Relaxed structures from a DFT study of interstitial N at the Si core of the basal 30° Shockley partial in SiC (P63mc)

They can include metastable forms and reference structures, such as a clean host or a free molecule. Learned potentials proposed many of the starting structures, and made any amorphous part.

The defect in the perfect supercell (C448NSi448, charge -1), relaxed in r2SCAN:
897
Lattice="18.6574 -20.1532 -1.5388 18.6574 20.1532 1.5388 0 0 12.3107" pbc="T T T"
Si 3.71 -2.558 -0.051
Si 17.754 -17.62 -0.001
C 17.758 -15.728 -0.001
Si 15.987 -15.112 -0.001
Si 21.317 -15.136 -0.001
C 15.989 -13.223 -0.001
C 21.321 -13.237 -0.001
Si 14.214 -12.595 -0.001
Si 19.547 -12.604 -0.001
Si 24.873 -12.607 -0.001
C 14.217 -10.701 -0.001
C 19.547 -10.706 -0.001
C 24.876 -10.709 -0.001
Si 10.666 -10.079 -0.001
Si 15.995 -10.079 0
Si 21.324 -10.085 -0.001
Si 26.651 -10.084 -0.001
C 10.672 -8.192 -0.002
C 15.998 -8.19 -0.001
C 21.324 -8.194 -0.001
C 26.651 -8.193 -0.001
Si 7.126 -7.565 -0.002
Si 12.448 -7.559 -0.001
Si 17.774 -7.561 -0.001
Si 23.1 -7.563 -0.001
Si 28.427 -7.561 -0.001
C 7.146 -5.679 -0.005
C 12.455 -5.666 -0.001
C 17.776 -5.665 -0.001
C 23.1 -5.667 0
C 28.425 -5.666 -0.001
Si 5.376 -5.047 -0.007
Si 10.68 -5.042 -0.002
Si 16.001 -5.041 -0.001
Si 21.325 -5.042 0
Si 26.649 -5.042 -0.001
Si 31.974 -5.037 -0.002
C 5.469 -3.174 -0.048
C 10.69 -3.154 -0.003
C 16.003 -3.151 -0.001
C 21.324 -3.153 0
C 26.645 -3.153 -0.001
C 31.96 -3.148 -0.005
Si 8.915 -2.524 -0.006
Si 14.227 -2.52 -0.001
Si 19.549 -2.52 0
Si 24.871 -2.521 -0.001
Si 30.189 -2.519 -0.002
C 3.608 -0.669 -0.033
C 8.901 -0.628 -0.002
C 14.224 -0.625 -0.001
C 19.547 -0.625 0
C 24.869 -0.626 -0.001
C 30.187 -0.624 -0.002
C 35.464 -0.613 -0.026
Si 5.343 -0.009 -0.002
Si 10.672 -0.003 -0.001
Si 15.997 0 0
Si 21.321 -0.001 0
Si 26.644 -0.001 -0.001
Si 20.434 -17.671 1.515
C 20.428 -15.754 1.537
C 15.096 -15.734 1.54
Si 18.656 -15.123 1.54
C 13.324 -13.225 1.538
C 18.656 -13.229 1.539
C 23.986 -13.239 1.537
Si 16.881 -12.598 1.538
Si 22.209 -12.608 1.537
C 11.553 -10.702 1.538
C 16.882 -10.702 1.538
C 22.211 -10.709 1.538
Si 13.33 -10.078 1.538
Si 18.66 -10.082 1.538
Si 23.987 -10.086 1.538
C 8.01 -8.198 1.538
C 13.334 -8.19 1.538
C 18.661 -8.192 1.538
C 23.988 -8.194 1.538
C 29.316 -8.191 1.538
Si 9.786 -7.562 1.538
Si 15.111 -7.559 1.538
Si 20.437 -7.562 1.538
Si 25.763 -7.563 1.538
C 9.799 -5.669 1.538
C 15.115 -5.665 1.538
C 20.438 -5.666 1.538
C 25.762 -5.667 1.538
C 31.088 -5.662 1.538
Si 8.024 -5.046 1.538
Si 13.34 -5.041 1.538
Si 18.663 -5.041 1.538
Si 23.987 -5.043 1.538
Si 29.312 -5.04 1.538
C 3.104 -3.263 1.538
C 8.046 -3.159 1.538
C 13.344 -3.152 1.538
C 18.663 -3.152 1.538
C 23.985 -3.153 1.538
C 29.305 -3.151 1.538
Si 6.273 -2.531 1.538
Si 11.568 -2.521 1.538
Si 16.888 -2.52 1.538
Si 22.21 -2.521 1.538
Si 27.531 -2.521 1.538
Si 32.839 -2.514 1.538
N 2.127 -2.22 1.538
C 6.241 -0.634 1.538
C 11.562 -0.626 1.538
C 16.885 -0.624 1.538
C 22.208 -0.626 1.538
C 27.529 -0.625 1.538
C 32.838 -0.62 1.538
C 0.615 -0.461 1.538
Si 2.554 -0.366 1.538
Si 8.007 -0.008 1.538
Si 13.335 -0.001 1.538
Si 18.66 0 1.538
Si 23.983 -0.001 1.538
Si 29.305 0 1.538
Si 34.615 0.006 1.538
C 2.639 1.798 1.538
C 8.003 1.882 1.538
C 13.333 1.888 1.538
C 18.659 1.889 1.538
C 23.984 1.888 1.538
C 29.309 1.889 1.538
C 34.631 1.895 1.538
Si 4.398 2.464 1.538
Si 9.775 2.515 1.538
Si 15.107 2.52 1.538
Si 20.434 2.521 1.538
Si 25.76 2.519 1.538
Si 31.087 2.52 1.538
C 4.434 4.387 1.538
C 9.775 4.411 1.538
C 15.106 4.415 1.538
C 20.434 4.416 1.538
C 25.762 4.414 1.538
C 31.09 4.415 1.538
Si 7.994 5.03 1.538
Si 13.328 5.038 1.538
Si 18.658 5.041 1.538
Si 23.986 5.039 1.538
Si 29.316 5.037 1.538
C 7.996 6.921 1.538
C 13.328 6.926 1.538
C 18.658 6.93 1.538
C 23.988 6.926 1.538
C 29.318 6.926 1.538
Si 11.549 7.556 1.538
Si 16.881 7.561 1.538
Si 22.212 7.561 1.538
Si 27.542 7.556 1.538
C 27.546 9.449 1.537
C 11.549 9.451 1.538
C 16.881 9.455 1.539
C 22.215 9.454 1.538
Si 13.326 10.076 1.538
Si 18.659 10.082 1.539
Si 23.995 10.073 1.536
C 13.323 11.965 1.538
C 18.658 11.969 1.539
C 24.003 11.956 1.534
Si 15.1 12.599 1.538
Si 20.435 12.608 1.541
C 15.093 14.493 1.537
C 20.43 14.505 1.547
Si 18.642 15.129 1.548
C 18.552 17.006 1.517
Si 16.8 17.643 1.506
C 18.62 -18.215 1.563
Si 17.752 -17.61 3.092
C 17.756 -15.722 3.087
Si 15.985 -15.109 3.08
Si 21.317 -15.131 3.072
C 15.988 -13.222 3.078
C 21.321 -13.235 3.076
Si 14.214 -12.594 3.077
Si 19.547 -12.602 3.076
Si 24.874 -12.607 3.075
C 14.217 -10.7 3.077
C 19.547 -10.704 3.077
C 24.876 -10.709 3.077
Si 10.666 -10.079 3.078
Si 15.995 -10.079 3.077
Si 21.324 -10.084 3.077
Si 26.651 -10.084 3.077
C 10.672 -8.192 3.078
C 15.998 -8.19 3.077
C 21.325 -8.193 3.077
C 26.651 -8.193 3.077
Si 7.126 -7.565 3.079
Si 12.448 -7.559 3.078
Si 17.774 -7.56 3.077
Si 23.1 -7.563 3.077
Si 28.427 -7.561 3.077
C 7.146 -5.679 3.081
C 12.456 -5.666 3.078
C 17.776 -5.665 3.077
C 23.1 -5.667 3.077
C 28.425 -5.666 3.077
Si 5.376 -5.047 3.084
Si 10.68 -5.042 3.079
Si 16.001 -5.04 3.077
Si 21.325 -5.042 3.077
Si 26.649 -5.042 3.077
Si 31.974 -5.037 3.079
C 5.469 -3.174 3.125
C 10.69 -3.154 3.08
C 16.003 -3.151 3.077
C 21.324 -3.152 3.077
C 26.645 -3.153 3.077
C 31.96 -3.148 3.082
Si 3.71 -2.558 3.128
Si 8.915 -2.524 3.082
Si 14.227 -2.52 3.077
Si 19.549 -2.52 3.077
Si 24.871 -2.521 3.077
Si 30.189 -2.519 3.079
C 3.608 -0.669 3.11
C 8.901 -0.628 3.079
C 14.224 -0.625 3.077
C 19.547 -0.625 3.077
C 24.869 -0.626 3.077
C 30.187 -0.624 3.079
C 35.464 -0.613 3.103
Si 5.343 -0.009 3.079
Si 10.672 -0.003 3.078
Si 15.997 0 3.077
Si 21.321 0 3.077
Si 26.644 -0.001 3.077
Si 31.962 0.002 3.081
Si 37.222 0.072 3.106
C 5.335 1.878 3.076
C 10.668 1.886 3.077
C 15.996 1.889 3.077
C 21.322 1.889 3.077
C 26.646 1.888 3.077
C 31.97 1.891 3.079
Si 7.104 2.511 3.074
Si 12.442 2.518 3.077
Si 17.771 2.521 3.077
Si 23.097 2.52 3.077
Si 28.423 2.519 3.077
Si 33.75 2.523 3.08
C 7.108 4.407 3.076
C 12.441 4.413 3.077
C 17.771 4.416 3.077
C 23.098 4.415 3.077
C 28.426 4.414 3.077
Si 5.323 5.018 3.071
Si 10.662 5.035 3.077
Si 15.993 5.04 3.077
Si 21.322 5.041 3.077
Si 26.651 5.037 3.077
Si 31.98 5.039 3.078
C 10.662 6.924 3.077
C 15.993 6.928 3.077
C 21.323 6.928 3.077
C 26.653 6.925 3.077
Si 8.883 7.552 3.077
Si 14.215 7.559 3.077
Si 19.547 7.563 3.077
Si 24.878 7.557 3.077
Si 30.207 7.557 3.077
C 8.884 9.448 3.077
C 24.881 9.449 3.077
C 14.215 9.453 3.077
C 19.549 9.457 3.077
Si 10.66 10.073 3.077
Si 15.992 10.079 3.077
Si 21.327 10.084 3.077
Si 26.66 10.072 3.077
C 15.989 11.967 3.077
C 21.333 11.972 3.077
Si 12.435 12.596 3.077
Si 17.766 12.602 3.077
Si 23.126 12.586 3.077
C 17.753 14.493 3.077
C 23.157 14.463 3.077
Si 15.978 15.123 3.077
Si 21.384 15.09 3.077
C 15.949 17.014 3.077
Si 19.158 17.82 3.077
C 18.647 -18.263 4.617
Si 20.432 -17.645 4.61
C 15.094 -15.734 4.619
C 20.43 -15.746 4.615
Si 18.655 -15.114 4.619
C 13.324 -13.225 4.616
C 18.658 -13.225 4.618
C 23.987 -13.235 4.615
Si 16.881 -12.596 4.616
Si 22.21 -12.606 4.615
C 11.553 -10.702 4.617
C 16.883 -10.701 4.616
C 22.211 -10.708 4.616
Si 13.33 -10.078 4.616
Si 18.66 -10.081 4.616
Si 23.987 -10.085 4.615
C 8.009 -8.194 4.62
C 13.335 -8.19 4.617
C 18.661 -8.191 4.616
C 23.988 -8.194 4.616
C 29.316 -8.191 4.616
Si 9.785 -7.56 4.618
Si 15.111 -7.559 4.616
Si 20.438 -7.562 4.616
Si 25.763 -7.563 4.616
C 9.797 -5.668 4.619
C 15.116 -5.664 4.617
C 20.438 -5.666 4.616
C 25.762 -5.667 4.616
C 31.087 -5.664 4.617
Si 8.023 -5.042 4.621
Si 13.34 -5.04 4.617
Si 18.663 -5.041 4.616
Si 23.986 -5.043 4.616
Si 29.311 -5.041 4.617
C 8.054 -3.156 4.636
C 13.345 -3.152 4.617
C 18.663 -3.152 4.616
C 23.984 -3.153 4.616
C 29.304 -3.152 4.618
Si 6.288 -2.523 4.642
Si 11.569 -2.521 4.619
Si 16.889 -2.52 4.616
Si 22.21 -2.521 4.616
Si 27.53 -2.521 4.617
Si 32.839 -2.516 4.629
C 0.873 -0.61 4.594
C 6.247 -0.629 4.625
C 11.563 -0.625 4.617
C 16.886 -0.624 4.616
C 22.208 -0.626 4.616
C 27.529 -0.626 4.617
C 32.836 -0.621 4.627
Si 2.674 -0.018 4.596
Si 8.011 -0.003 4.62
Si 13.335 -0.001 4.616
Si 18.66 0 4.616
Si 23.983 -0.001 4.616
Si 29.304 0 4.618
Si 34.609 0.009 4.633
C 2.662 1.874 4.611
C 8.003 1.886 4.615
C 13.333 1.889 4.616
C 18.659 1.889 4.616
C 23.984 1.888 4.616
C 29.308 1.889 4.617
C 34.629 1.899 4.625
Si 4.438 2.503 4.61
Si 9.776 2.517 4.616
Si 15.107 2.52 4.616
Si 20.434 2.521 4.616
Si 25.76 2.519 4.616
Si 31.086 2.521 4.617
C 4.439 4.403 4.616
C 9.775 4.412 4.616
C 15.106 4.415 4.616
C 20.435 4.416 4.616
C 25.762 4.414 4.616
C 31.089 4.416 4.617
Si 7.994 5.03 4.615
Si 13.328 5.038 4.616
Si 18.658 5.041 4.616
Si 23.986 5.039 4.616
Si 29.315 5.038 4.616
C 7.996 6.921 4.616
C 13.328 6.927 4.616
C 18.658 6.93 4.616
C 23.988 6.926 4.616
C 29.317 6.926 4.616
Si 11.549 7.555 4.616
Si 16.881 7.561 4.616
Si 22.212 7.561 4.616
Si 27.542 7.556 4.617
C 27.546 9.449 4.617
C 11.549 9.451 4.616
C 16.881 9.455 4.616
C 22.215 9.454 4.616
Si 13.325 10.076 4.616
Si 18.659 10.082 4.616
Si 23.995 10.073 4.618
C 13.323 11.965 4.616
C 18.658 11.969 4.615
C 24.003 11.956 4.62
Si 15.1 12.599 4.616
Si 20.435 12.608 4.613
C 15.093 14.493 4.618
C 20.43 14.505 4.607
Si 18.642 15.129 4.607
C 18.552 17.006 4.637
Si 16.8 17.643 4.648
Si 3.558 -2.521 6.149
Si 37.31 -0.001 6.149
Si 21.327 15.119 6.147
C 21.329 16.997 6.136
Si 19.541 17.651 6.116
Si 17.764 -17.635 6.155
C 17.763 -15.738 6.155
Si 15.988 -15.114 6.155
Si 21.319 -15.126 6.155
C 15.991 -13.225 6.155
C 21.322 -13.233 6.155
Si 14.215 -12.596 6.155
Si 19.547 -12.598 6.155
Si 24.874 -12.605 6.155
C 14.218 -10.701 6.155
C 19.548 -10.702 6.155
C 24.876 -10.708 6.155
Si 10.666 -10.078 6.156
Si 15.996 -10.079 6.155
Si 21.324 -10.083 6.155
Si 26.651 -10.084 6.155
C 10.671 -8.191 6.157
C 15.998 -8.19 6.155
C 21.325 -8.193 6.155
C 26.651 -8.193 6.155
Si 7.116 -7.557 6.155
Si 12.448 -7.559 6.156
Si 17.775 -7.56 6.155
Si 23.1 -7.563 6.155
Si 28.427 -7.561 6.155
C 7.121 -5.664 6.154
C 12.455 -5.665 6.156
C 17.777 -5.665 6.155
C 23.1 -5.667 6.155
C 28.423 -5.666 6.155
Si 5.34 -5.037 6.153
Si 10.68 -5.04 6.157
Si 16.002 -5.04 6.155
Si 21.325 -5.042 6.155
Si 26.648 -5.042 6.155
Si 31.975 -5.04 6.157
C 5.347 -3.152 6.156
C 10.693 -3.152 6.162
C 16.005 -3.151 6.154
C 21.324 -3.152 6.155
C 26.643 -3.153 6.155
C 31.959 -3.152 6.163
Si 8.919 -2.52 6.165
Si 14.23 -2.519 6.155
Si 19.549 -2.52 6.155
Si 24.869 -2.521 6.155
Si 30.188 -2.52 6.159
C 3.553 -0.63 6.155
C 8.904 -0.626 6.159
C 14.226 -0.624 6.155
C 19.547 -0.625 6.155
C 24.867 -0.626 6.155
C 30.186 -0.624 6.159
C 35.524 -0.621 6.155
Si 5.335 -0.009 6.152
Si 10.674 -0.001 6.157
Si 15.998 0 6.155
Si 21.321 -0.001 6.155
Si 26.642 -0.001 6.155
Si 31.961 0.003 6.161
C 5.331 1.881 6.154
C 10.669 1.888 6.155
C 15.997 1.889 6.155
C 21.321 1.889 6.155
C 26.645 1.888 6.155
C 31.968 1.892 6.158
Si 7.107 2.511 6.154
Si 12.442 2.519 6.155
Si 17.771 2.521 6.155
Si 23.097 2.52 6.155
Si 28.421 2.52 6.155
Si 33.747 2.525 6.159
C 7.107 4.408 6.154
C 12.441 4.414 6.155
C 17.771 4.416 6.155
C 23.098 4.414 6.155
C 28.425 4.414 6.155
Si 5.327 5.026 6.153
Si 10.661 5.035 6.155
Si 15.994 5.04 6.155
Si 21.322 5.041 6.155
Si 26.65 5.038 6.155
Si 31.978 5.04 6.156
C 10.662 6.924 6.155
C 15.993 6.928 6.155
C 21.323 6.929 6.155
C 26.653 6.925 6.155
Si 8.883 7.552 6.155
Si 14.215 7.558 6.155
Si 19.547 7.562 6.155
Si 24.877 7.557 6.156
Si 30.207 7.557 6.155
C 8.883 9.448 6.155
C 24.881 9.449 6.157
C 14.215 9.453 6.155
C 19.548 9.456 6.154
Si 10.659 10.073 6.155
Si 15.992 10.079 6.155
Si 21.325 10.082 6.153
Si 26.659 10.073 6.157
C 15.99 11.967 6.155
C 21.326 11.97 6.152
Si 12.435 12.595 6.155
Si 17.769 12.603 6.155
Si 23.107 12.598 6.153
C 17.763 14.494 6.154
C 23.111 14.489 6.151
Si 15.981 15.116 6.16
C 15.944 17.002 6.178
C 18.647 -18.263 7.692
Si 20.432 -17.645 7.7
C 15.094 -15.734 7.691
C 20.43 -15.746 7.695
Si 18.655 -15.114 7.691
C 13.324 -13.225 7.693
C 18.658 -13.225 7.692
C 23.987 -13.235 7.694
Si 16.881 -12.596 7.693
Si 22.21 -12.606 7.695
C 11.554 -10.702 7.694
C 16.883 -10.701 7.694
C 22.211 -10.708 7.694
Si 13.331 -10.078 7.694
Si 18.66 -10.081 7.694
Si 23.987 -10.085 7.694
C 8.004 -8.19 7.694
C 13.335 -8.19 7.694
C 18.662 -8.191 7.694
C 23.987 -8.194 7.694
C 29.315 -8.192 7.694
Si 9.782 -7.558 7.694
Si 15.112 -7.559 7.694
Si 20.438 -7.562 7.694
Si 25.763 -7.563 7.694
C 9.787 -5.664 7.694
C 15.117 -5.665 7.694
C 20.439 -5.666 7.694
C 25.761 -5.667 7.694
C 31.085 -5.666 7.694
Si 8.009 -5.038 7.694
Si 13.342 -5.04 7.694
Si 18.664 -5.041 7.694
Si 23.986 -5.043 7.694
Si 29.31 -5.042 7.694
C 8.016 -3.151 7.694
C 13.35 -3.151 7.694
C 18.664 -3.152 7.694
C 23.983 -3.153 7.694
C 29.299 -3.153 7.694
Si 6.231 -2.521 7.694
Si 11.577 -2.519 7.694
Si 16.889 -2.52 7.694
Si 22.209 -2.521 7.694
Si 27.528 -2.521 7.694
Si 32.86 -2.518 7.694
C 0.883 -0.623 7.694
C 6.228 -0.628 7.694
C 11.567 -0.624 7.694
C 16.886 -0.624 7.694
C 22.207 -0.626 7.694
C 27.526 -0.626 7.694
C 32.857 -0.622 7.694
Si 2.667 -0.007 7.694
Si 8.005 -0.005 7.694
Si 13.338 0 7.694
Si 18.66 0 7.694
Si 23.982 -0.001 7.694
Si 29.3 0 7.694
Si 34.639 0.002 7.694
C 2.661 1.883 7.694
C 8 1.885 7.694
C 13.334 1.889 7.694
C 18.659 1.889 7.694
C 23.983 1.888 7.694
C 29.305 1.889 7.694
C 34.638 1.892 7.694
Si 4.44 2.509 7.694
Si 9.775 2.516 7.694
Si 15.108 2.521 7.694
Si 20.434 2.521 7.694
Si 25.759 2.519 7.694
Si 31.082 2.523 7.694
C 4.44 4.406 7.694
C 9.774 4.412 7.694
C 15.106 4.415 7.694
C 20.435 4.416 7.694
C 25.761 4.414 7.694
C 31.087 4.417 7.694
Si 7.994 5.031 7.694
Si 13.328 5.038 7.694
Si 18.658 5.041 7.694
Si 23.986 5.039 7.694
Si 29.313 5.039 7.694
C 7.995 6.921 7.694
C 13.328 6.927 7.694
C 18.658 6.929 7.693
C 23.987 6.927 7.694
C 29.317 6.926 7.694
Si 11.549 7.555 7.694
Si 16.881 7.561 7.694
Si 22.211 7.561 7.693
Si 27.542 7.557 7.694
C 27.546 9.45 7.695
C 11.549 9.45 7.694
C 16.881 9.455 7.693
C 22.213 9.455 7.693
Si 13.326 10.076 7.694
Si 18.659 10.081 7.694
Si 23.992 10.078 7.694
C 13.324 11.963 7.694
C 18.658 11.968 7.693
C 23.995 11.965 7.694
Si 15.101 12.597 7.695
Si 20.437 12.602 7.693
C 15.095 14.489 7.697
C 20.437 14.492 7.691
Si 18.659 15.124 7.689
C 18.658 17.012 7.681
Si 16.873 17.637 7.694
Si 17.752 -17.61 9.218
C 17.756 -15.722 9.223
Si 15.985 -15.109 9.229
Si 21.317 -15.131 9.238
C 15.988 -13.222 9.232
C 21.321 -13.235 9.233
Si 14.214 -12.594 9.232
Si 19.547 -12.602 9.233
Si 24.873 -12.607 9.234
C 14.217 -10.7 9.232
C 19.547 -10.704 9.233
C 24.875 -10.709 9.233
Si 10.666 -10.079 9.232
Si 15.995 -10.079 9.233
Si 21.324 -10.084 9.233
Si 26.651 -10.084 9.233
C 10.671 -8.191 9.231
C 15.998 -8.19 9.232
C 21.325 -8.193 9.233
C 26.651 -8.194 9.233
Si 7.116 -7.557 9.233
Si 12.448 -7.559 9.232
Si 17.775 -7.56 9.233
Si 23.1 -7.563 9.233
Si 28.427 -7.561 9.233
C 7.121 -5.664 9.233
C 12.455 -5.665 9.231
C 17.777 -5.665 9.233
C 23.1 -5.667 9.233
C 28.423 -5.667 9.233
Si 5.34 -5.037 9.234
Si 10.68 -5.04 9.23
Si 16.002 -5.04 9.233
Si 21.325 -5.042 9.233
Si 26.648 -5.043 9.233
Si 31.975 -5.04 9.23
C 5.347 -3.152 9.231
C 10.693 -3.152 9.226
C 16.005 -3.151 9.233
C 21.324 -3.152 9.233
C 26.643 -3.153 9.233
C 31.959 -3.152 9.224
Si 3.558 -2.521 9.239
Si 8.919 -2.52 9.223
Si 14.23 -2.519 9.233
Si 19.549 -2.52 9.233
Si 24.869 -2.521 9.233
Si 30.188 -2.52 9.228
C 3.553 -0.63 9.232
C 8.904 -0.626 9.228
C 14.226 -0.624 9.233
C 19.547 -0.625 9.233
C 24.867 -0.626 9.233
C 30.186 -0.624 9.228
C 35.524 -0.621 9.232
Si 5.335 -0.009 9.235
Si 10.674 -0.001 9.23
Si 15.998 0 9.233
Si 21.321 -0.001 9.233
Si 26.642 -0.001 9.233
Si 31.961 0.003 9.226
Si 37.31 -0.001 9.238
C 5.331 1.881 9.233
C 10.669 1.888 9.232
C 15.997 1.889 9.232
C 21.321 1.888 9.232
C 26.645 1.888 9.233
C 31.968 1.892 9.229
Si 7.107 2.511 9.234
Si 12.442 2.519 9.232
Si 17.771 2.521 9.232
Si 23.097 2.52 9.232
Si 28.421 2.52 9.233
Si 33.747 2.525 9.228
C 7.107 4.408 9.233
C 12.441 4.414 9.232
C 17.771 4.416 9.232
C 23.098 4.414 9.232
C 28.424 4.414 9.233
Si 5.327 5.026 9.235
Si 10.661 5.035 9.233
Si 15.994 5.04 9.233
Si 21.322 5.041 9.232
Si 26.65 5.038 9.233
Si 31.978 5.04 9.232
C 10.662 6.924 9.232
C 15.993 6.928 9.233
C 21.323 6.929 9.232
C 26.652 6.926 9.232
Si 8.882 7.551 9.233
Si 14.216 7.558 9.233
Si 19.546 7.562 9.232
Si 24.876 7.559 9.232
Si 30.207 7.557 9.232
C 8.883 9.447 9.233
C 14.216 9.453 9.232
C 19.547 9.455 9.232
C 24.88 9.452 9.232
Si 10.659 10.072 9.233
Si 15.993 10.079 9.232
Si 21.325 10.081 9.232
Si 26.657 10.076 9.232
C 15.992 11.966 9.232
C 21.326 11.967 9.232
Si 12.434 12.593 9.232
Si 17.771 12.603 9.232
Si 23.105 12.599 9.232
C 17.769 14.498 9.232
C 23.107 14.491 9.232
Si 15.989 15.117 9.232
Si 21.326 15.116 9.232
C 15.983 17.005 9.232
C 21.326 17.001 9.232
Si 19.544 17.636 9.232
C 18.62 -18.215 10.746
Si 6.288 -2.523 10.745
Si 20.434 -17.671 10.795
C 20.428 -15.754 10.772
C 15.096 -15.734 10.77
Si 18.656 -15.123 10.769
C 13.324 -13.225 10.771
C 18.656 -13.229 10.771
C 23.986 -13.239 10.773
Si 16.881 -12.598 10.771
Si 22.209 -12.608 10.773
C 11.553 -10.702 10.771
C 16.883 -10.702 10.771
C 22.211 -10.709 10.771
Si 13.33 -10.078 10.771
Si 18.66 -10.082 10.772
Si 23.987 -10.086 10.772
C 8.009 -8.194 10.768
C 13.335 -8.19 10.771
C 18.661 -8.192 10.771
C 23.987 -8.194 10.771
C 29.316 -8.191 10.771
Si 9.785 -7.56 10.77
Si 15.111 -7.559 10.771
Si 20.437 -7.562 10.771
Si 25.763 -7.563 10.771
C 9.797 -5.668 10.768
C 15.116 -5.665 10.771
C 20.438 -5.666 10.771
C 25.762 -5.667 10.772
C 31.087 -5.664 10.77
Si 8.023 -5.042 10.767
Si 13.34 -5.04 10.77
Si 18.663 -5.041 10.771
Si 23.986 -5.043 10.771
Si 29.311 -5.041 10.77
C 8.054 -3.156 10.751
C 13.345 -3.152 10.77
C 18.663 -3.152 10.772
C 23.984 -3.153 10.772
C 29.304 -3.152 10.769
Si 11.569 -2.521 10.769
Si 16.889 -2.52 10.772
Si 22.21 -2.521 10.771
Si 27.53 -2.521 10.77
Si 32.839 -2.516 10.759
C 0.873 -0.61 10.793
C 6.247 -0.629 10.763
C 11.563 -0.625 10.77
C 16.886 -0.624 10.772
C 22.208 -0.626 10.771
C 27.529 -0.626 10.771
C 32.836 -0.621 10.76
Si 2.674 -0.018 10.791
Si 8.011 -0.003 10.768
Si 13.335 -0.001 10.771
Si 18.66 0 10.771
Si 23.983 -0.001 10.771
Si 29.304 0 10.769
Si 34.609 0.009 10.755
C 2.662 1.874 10.776
C 8.003 1.886 10.772
C 13.333 1.889 10.771
C 18.659 1.889 10.771
C 23.983 1.888 10.771
C 29.308 1.889 10.771
C 34.629 1.899 10.762
Si 4.438 2.503 10.777
Si 9.775 2.516 10.772
Si 15.107 2.52 10.771
Si 20.434 2.521 10.771
Si 25.759 2.519 10.771
Si 31.086 2.521 10.77
C 4.439 4.403 10.772
C 9.775 4.412 10.772
C 15.106 4.415 10.771
C 20.435 4.416 10.771
C 25.761 4.414 10.771
C 31.089 4.416 10.771
Si 7.994 5.03 10.773
Si 13.328 5.038 10.771
Si 18.658 5.041 10.771
Si 23.986 5.039 10.771
Si 29.315 5.038 10.771
C 7.995 6.921 10.772
C 13.328 6.927 10.771
C 18.658 6.929 10.771
C 23.987 6.927 10.771
C 29.317 6.926 10.771
Si 11.549 7.555 10.771
Si 16.881 7.561 10.771
Si 22.212 7.561 10.771
Si 27.542 7.557 10.771
C 27.546 9.45 10.77
C 11.549 9.45 10.771
C 16.881 9.455 10.772
C 22.213 9.455 10.772
Si 13.326 10.075 10.771
Si 18.659 10.081 10.771
Si 23.992 10.078 10.771
C 13.324 11.963 10.771
C 18.658 11.968 10.772
C 23.995 11.965 10.771
Si 15.101 12.597 10.77
Si 20.437 12.602 10.772
C 15.095 14.489 10.768
C 20.437 14.492 10.774
Si 18.659 15.124 10.776
C 18.658 17.012 10.784
Si 16.873 17.637 10.771
Si 31.962 0.002 12.307
Si 37.222 0.072 12.282
C 5.335 1.878 12.311
C 10.668 1.886 12.31
C 15.996 1.889 12.31
C 21.322 1.889 12.31
C 26.646 1.888 12.31
C 31.97 1.891 12.308
Si 7.104 2.511 12.313
Si 12.442 2.518 12.31
Si 17.771 2.521 12.31
Si 23.097 2.52 12.31
Si 28.423 2.519 12.31
Si 33.75 2.523 12.307
C 7.108 4.407 12.311
C 12.441 4.413 12.31
C 17.771 4.416 12.31
C 23.098 4.414 12.31
C 28.426 4.414 12.31
Si 5.323 5.018 12.316
Si 10.662 5.035 12.31
Si 15.993 5.04 12.31
Si 21.322 5.041 12.31
Si 26.651 5.037 12.31
Si 31.98 5.039 12.31
C 10.662 6.924 12.31
C 15.993 6.928 12.31
C 21.323 6.929 12.31
C 26.653 6.925 12.31
Si 8.883 7.551 12.31
Si 14.215 7.558 12.31
Si 19.547 7.562 12.31
Si 24.877 7.557 12.309
Si 30.207 7.557 12.31
C 8.884 9.448 12.31
C 24.881 9.449 12.308
C 14.215 9.453 12.31
C 19.548 9.456 12.31
Si 10.659 10.073 12.31
Si 15.992 10.079 12.31
Si 21.325 10.082 12.312
Si 26.659 10.073 12.308
C 15.99 11.967 12.31
C 21.326 11.97 12.313
Si 12.435 12.595 12.31
Si 17.769 12.603 12.31
Si 23.107 12.598 12.312
C 17.763 14.495 12.311
C 23.111 14.489 12.314
Si 15.981 15.116 12.305
Si 21.327 15.119 12.318
C 15.944 17.002 12.287
C 21.329 16.997 12.329
Si 19.541 17.651 12.349
